F2H2HgMgO2 (space group Pm) by r2SCAN (remark: doubtful) → hole mass (harmonic mean over directions) 2.172 m_e